AlLu3O9SiSr [P21/c, No. 14], temperature: 300, mass of: Sr, mass: 40.0 by Boltzmann equation in r2SCAN, with Sr's mass set to 40 → share of the lattice thermal conductivity that is tunnelling between modes at 300 K by the Boltzmann equation in r2SCAN, with one element's mass changed 28.00 %, share of the heat-carrying phonons' scattering that is by four-phonon collisions at 300 K by the Boltzmann equation in r2SCAN, with one element's mass changed 11.0 %, free path beyond which half of the heat is carried at 300 K by the Boltzmann equation in r2SCAN, with one element's mass changed 34.4 nm, lattice thermal conductivity along a at 300 K by the Boltzmann equation in r2SCAN, with one element's mass changed 1.81 W/(m K), lattice thermal conductivity along b at 300 K by the Boltzmann equation in r2SCAN, with one element's mass changed 1.86 W/(m K), lattice thermal conductivity along c at 300 K by the Boltzmann equation in r2SCAN, with one element's mass changed 1.48 W/(m K)
B2MgO6Zr [R-3, No. 148], temperature: 300, mass of: Zr, mass: 24.3 by Boltzmann equation in r2SCAN, with Zr's mass set to 24.3 → share of the lattice thermal conductivity that is tunnelling between modes at 300 K by the Boltzmann equation in r2SCAN, with one element's mass changed 2.66 %, share of the heat-carrying phonons' scattering that is by four-phonon collisions at 300 K by the Boltzmann equation in r2SCAN, with one element's mass changed 5.6 %, free path beyond which half of the heat is carried at 300 K by the Boltzmann equation in r2SCAN, with one element's mass changed 25.2 nm, lattice thermal conductivity along a at 300 K by the Boltzmann equation in r2SCAN, with one element's mass changed 15.02 W/(m K), lattice thermal conductivity along b at 300 K by the Boltzmann equation in r2SCAN, with one element's mass changed 15.02 W/(m K), lattice thermal conductivity along c at 300 K by the Boltzmann equation in r2SCAN, with one element's mass changed 11.89 W/(m K)
Lu2O3 [R-3c, No. 167], temperature: 300, mass of: O, mass: 4.0 by Boltzmann equation in r2SCAN, with O's mass set to 4 → share of the lattice thermal conductivity that is tunnelling between modes at 300 K by the Boltzmann equation in r2SCAN, with one element's mass changed 1.00 %, share of the heat-carrying phonons' scattering that is by four-phonon collisions at 300 K by the Boltzmann equation in r2SCAN, with one element's mass changed 4.0 %, free path beyond which half of the heat is carried at 300 K by the Boltzmann equation in r2SCAN, with one element's mass changed 135.4 nm, lattice thermal conductivity along a at 300 K by the Boltzmann equation in r2SCAN, with one element's mass changed 28.14 W/(m K), lattice thermal conductivity along b at 300 K by the Boltzmann equation in r2SCAN, with one element's mass changed 28.14 W/(m K), lattice thermal conductivity along c at 300 K by the Boltzmann equation in r2SCAN, with one element's mass changed 24.53 W/(m K)
CaPb2SnTe4 [R-3m, No. 166], temperature: 300, mass of: Ca, mass: 72.6 by Boltzmann equation in r2SCAN, with Ca's mass set to 72.6 → share of the lattice thermal conductivity that is tunnelling between modes at 300 K by the Boltzmann equation in r2SCAN, with one element's mass changed 37.72 %, share of the heat-carrying phonons' scattering that is by four-phonon collisions at 300 K by the Boltzmann equation in r2SCAN, with one element's mass changed 19.2 %, free path beyond which half of the heat is carried at 300 K by the Boltzmann equation in r2SCAN, with one element's mass changed 4.8 nm, lattice thermal conductivity along a at 300 K by the Boltzmann equation in r2SCAN, with one element's mass changed 0.75 W/(m K), lattice thermal conductivity along b at 300 K by the Boltzmann equation in r2SCAN, with one element's mass changed 0.75 W/(m K), lattice thermal conductivity along c at 300 K by the Boltzmann equation in r2SCAN, with one element's mass changed 0.65 W/(m K)
ZnGa2GeN4 [P-42m], temperature: 300, grain: 20, mass of: Ga, mass: 27.0 by Boltzmann equation in r2SCAN, with Ga's mass set to 27 → share of the lattice thermal conductivity that is tunnelling between modes at 300 K by the Boltzmann equation in r2SCAN, with one element's mass changed 0.24 %, share of the heat-carrying phonons' scattering that is by four-phonon collisions at 300 K by the Boltzmann equation in r2SCAN, with one element's mass changed 3.1 %, free path beyond which half of the heat is carried at 300 K by the Boltzmann equation in r2SCAN, with one element's mass changed 308.1 nm, lattice thermal conductivity along a at 300 K by the Boltzmann equation in r2SCAN, with one element's mass changed 82.75 W/(m K), lattice thermal conductivity along b at 300 K by the Boltzmann equation in r2SCAN, with one element's mass changed 82.75 W/(m K), lattice thermal conductivity along c at 300 K by the Boltzmann equation in r2SCAN, with one element's mass changed 72.83 W/(m K)
CeO8Pd6 [Fm-3m, No. 225], temperature: 300, mass of: Ce, mass: 91.2 by Boltzmann equation in r2SCAN, with Ce's mass set to 91.2 → share of the lattice thermal conductivity that is tunnelling between modes at 300 K by the Boltzmann equation in r2SCAN, with one element's mass changed 0.84 %, share of the heat-carrying phonons' scattering that is by four-phonon collisions at 300 K by the Boltzmann equation in r2SCAN, with one element's mass changed 4.5 %, free path beyond which half of the heat is carried at 300 K by the Boltzmann equation in r2SCAN, with one element's mass changed 189.0 nm, lattice thermal conductivity along a at 300 K by the Boltzmann equation in r2SCAN, with one element's mass changed 34.78 W/(m K), lattice thermal conductivity along b at 300 K by the Boltzmann equation in r2SCAN, with one element's mass changed 34.78 W/(m K), lattice thermal conductivity along c at 300 K by the Boltzmann equation in r2SCAN, with one element's mass changed 34.78 W/(m K)
SSiTe [I212121, No. 24], temperature: 300, mass of: Te, mass: 32.1 by Boltzmann equation in r2SCAN+rVV10, with Te's mass set to 32.1 → share of the lattice thermal conductivity that is tunnelling between modes at 300 K by the Boltzmann equation in r2SCAN, with one element's mass changed 1.19 %, share of the heat-carrying phonons' scattering that is by four-phonon collisions at 300 K by the Boltzmann equation in r2SCAN, with one element's mass changed 18.3 %, free path beyond which half of the heat is carried at 300 K by the Boltzmann equation in r2SCAN, with one element's mass changed 28.2 nm, lattice thermal conductivity along a at 300 K by the Boltzmann equation in r2SCAN, with one element's mass changed 5.22 W/(m K), lattice thermal conductivity along b at 300 K by the Boltzmann equation in r2SCAN, with one element's mass changed 6.35 W/(m K), lattice thermal conductivity along c at 300 K by the Boltzmann equation in r2SCAN, with one element's mass changed 7.17 W/(m K)
BeGeP4SnZn [I-4, No. 82], temperature: 300, mass of: Zn, mass: 9.0 by Boltzmann equation in r2SCAN, with Zn's mass set to 9 → share of the lattice thermal conductivity that is tunnelling between modes at 300 K by the Boltzmann equation in r2SCAN, with one element's mass changed 0.14 %, share of the heat-carrying phonons' scattering that is by four-phonon collisions at 300 K by the Boltzmann equation in r2SCAN, with one element's mass changed 5.5 %, free path beyond which half of the heat is carried at 300 K by the Boltzmann equation in r2SCAN, with one element's mass changed 440.7 nm, lattice thermal conductivity along a at 300 K by the Boltzmann equation in r2SCAN, with one element's mass changed 38.17 W/(m K), lattice thermal conductivity along b at 300 K by the Boltzmann equation in r2SCAN, with one element's mass changed 38.17 W/(m K), lattice thermal conductivity along c at 300 K by the Boltzmann equation in r2SCAN, with one element's mass changed 34.15 W/(m K)
ordered Cs0.5Na0.5SnSb [P3m1, No. 156], temperature: 300, mass of: Cs, mass: 39.1 by Boltzmann equation in r2SCAN+rVV10, with Cs's mass set to 39.1 → share of the lattice thermal conductivity that is tunnelling between modes at 300 K by the Boltzmann equation in r2SCAN, with one element's mass changed 9.48 %, share of the heat-carrying phonons' scattering that is by four-phonon collisions at 300 K by the Boltzmann equation in r2SCAN, with one element's mass changed 15.9 %, free path beyond which half of the heat is carried at 300 K by the Boltzmann equation in r2SCAN, with one element's mass changed 19.5 nm, lattice thermal conductivity along a at 300 K by the Boltzmann equation in r2SCAN, with one element's mass changed 1.38 W/(m K), lattice thermal conductivity along b at 300 K by the Boltzmann equation in r2SCAN, with one element's mass changed 1.38 W/(m K), lattice thermal conductivity along c at 300 K by the Boltzmann equation in r2SCAN, with one element's mass changed 0.79 W/(m K)
AlSb, temperature: 300, mass of: Al, mass: 9.0 by Boltzmann equation in r2SCAN+rVV10, with Al's mass set to 9 → share of the lattice thermal conductivity that is tunnelling between modes at 300 K by the Boltzmann equation in r2SCAN, with one element's mass changed 0.49 %, share of the heat-carrying phonons' scattering that is by four-phonon collisions at 300 K by the Boltzmann equation in r2SCAN, with one element's mass changed 15.0 %, free path beyond which half of the heat is carried at 300 K by the Boltzmann equation in r2SCAN, with one element's mass changed 384.8 nm, lattice thermal conductivity along a at 300 K by the Boltzmann equation in r2SCAN, with one element's mass changed 64.87 W/(m K), lattice thermal conductivity along b at 300 K by the Boltzmann equation in r2SCAN, with one element's mass changed 64.87 W/(m K), lattice thermal conductivity along c at 300 K by the Boltzmann equation in r2SCAN, with one element's mass changed 64.87 W/(m K)
Al2SiTe [I-42d], temperature: 300, mass of: Si, mass: 72.6 by Boltzmann equation in r2SCAN+rVV10, with Si's mass set to 72.6 → share of the lattice thermal conductivity that is tunnelling between modes at 300 K by the Boltzmann equation in r2SCAN, with one element's mass changed 0.69 %, share of the heat-carrying phonons' scattering that is by four-phonon collisions at 300 K by the Boltzmann equation in r2SCAN, with one element's mass changed 10.1 %, free path beyond which half of the heat is carried at 300 K by the Boltzmann equation in r2SCAN, with one element's mass changed 383.1 nm, lattice thermal conductivity along a at 300 K by the Boltzmann equation in r2SCAN, with one element's mass changed 24.05 W/(m K), lattice thermal conductivity along b at 300 K by the Boltzmann equation in r2SCAN, with one element's mass changed 24.05 W/(m K), lattice thermal conductivity along c at 300 K by the Boltzmann equation in r2SCAN, with one element's mass changed 21.81 W/(m K)
Lu2O7Pt2 [Fd-3m, No. 227], temperature: 300, mass of: Pt, mass: 106.4 by Boltzmann equation in r2SCAN, with Pt's mass set to 106.4 → share of the lattice thermal conductivity that is tunnelling between modes at 300 K by the Boltzmann equation in r2SCAN, with one element's mass changed 3.00 %, share of the heat-carrying phonons' scattering that is by four-phonon collisions at 300 K by the Boltzmann equation in r2SCAN, with one element's mass changed 5.0 %, free path beyond which half of the heat is carried at 300 K by the Boltzmann equation in r2SCAN, with one element's mass changed 258.2 nm, lattice thermal conductivity along a at 300 K by the Boltzmann equation in r2SCAN, with one element's mass changed 12.81 W/(m K), lattice thermal conductivity along b at 300 K by the Boltzmann equation in r2SCAN, with one element's mass changed 12.81 W/(m K), lattice thermal conductivity along c at 300 K by the Boltzmann equation in r2SCAN, with one element's mass changed 12.81 W/(m K)
KVMo2Se6 [P-62m], temperature: 300, mass of: K, mass: 7.0 by Boltzmann equation in r2SCAN, with K's mass set to 7 → share of the lattice thermal conductivity that is tunnelling between modes at 300 K by the Boltzmann equation in r2SCAN, with one element's mass changed 1.29 %, share of the heat-carrying phonons' scattering that is by four-phonon collisions at 300 K by the Boltzmann equation in r2SCAN, with one element's mass changed 5.6 %, free path beyond which half of the heat is carried at 300 K by the Boltzmann equation in r2SCAN, with one element's mass changed 95.9 nm, lattice thermal conductivity along a at 300 K by the Boltzmann equation in r2SCAN, with one element's mass changed 20.97 W/(m K), lattice thermal conductivity along b at 300 K by the Boltzmann equation in r2SCAN, with one element's mass changed 20.97 W/(m K), lattice thermal conductivity along c at 300 K by the Boltzmann equation in r2SCAN, with one element's mass changed 1.04 W/(m K)
CHf3O4 [Cmcm, No. 63], temperature: 300, mass of: Hf, mass: 45.0 by Boltzmann equation in r2SCAN, with Hf's mass set to 45 → share of the lattice thermal conductivity that is tunnelling between modes at 300 K by the Boltzmann equation in r2SCAN, with one element's mass changed 3.00 %, share of the heat-carrying phonons' scattering that is by four-phonon collisions at 300 K by the Boltzmann equation in r2SCAN, with one element's mass changed 7.0 %, free path beyond which half of the heat is carried at 300 K by the Boltzmann equation in r2SCAN, with one element's mass changed 88.1 nm, lattice thermal conductivity along a at 300 K by the Boltzmann equation in r2SCAN, with one element's mass changed 17.72 W/(m K), lattice thermal conductivity along b at 300 K by the Boltzmann equation in r2SCAN, with one element's mass changed 15.41 W/(m K), lattice thermal conductivity along c at 300 K by the Boltzmann equation in r2SCAN, with one element's mass changed 18.67 W/(m K)
ordered W0.5Mo0.5S2 [P-6m2, No. 187], temperature: 300, mass of: W, mass: 96.0 by Boltzmann equation in r2SCAN+rVV10, with W's mass set to 96 → share of the lattice thermal conductivity that is tunnelling between modes at 300 K by the Boltzmann equation in r2SCAN, with one element's mass changed 0.08 %, share of the heat-carrying phonons' scattering that is by four-phonon collisions at 300 K by the Boltzmann equation in r2SCAN, with one element's mass changed 1.8 %, free path beyond which half of the heat is carried at 300 K by the Boltzmann equation in r2SCAN, with one element's mass changed 185.7 nm, lattice thermal conductivity along a at 300 K by the Boltzmann equation in r2SCAN, with one element's mass changed 117.59 W/(m K), lattice thermal conductivity along b at 300 K by the Boltzmann equation in r2SCAN, with one element's mass changed 117.59 W/(m K), lattice thermal conductivity along c at 300 K by the Boltzmann equation in r2SCAN, with one element's mass changed 3.45 W/(m K)
Bi2CaMg2 [P-3m1, No. 164], temperature: 300, grain: 50, mass of: Mg, mass: 9.0 by Boltzmann equation in r2SCAN, with Mg's mass set to 9 → share of the lattice thermal conductivity that is tunnelling between modes at 300 K by the Boltzmann equation in r2SCAN, with one element's mass changed 1.30 %, share of the heat-carrying phonons' scattering that is by four-phonon collisions at 300 K by the Boltzmann equation in r2SCAN, with one element's mass changed 12.7 %, free path beyond which half of the heat is carried at 300 K by the Boltzmann equation in r2SCAN, with one element's mass changed 63.0 nm, lattice thermal conductivity along a at 300 K by the Boltzmann equation in r2SCAN, with one element's mass changed 5.25 W/(m K), lattice thermal conductivity along b at 300 K by the Boltzmann equation in r2SCAN, with one element's mass changed 5.25 W/(m K), lattice thermal conductivity along c at 300 K by the Boltzmann equation in r2SCAN, with one element's mass changed 5.45 W/(m K)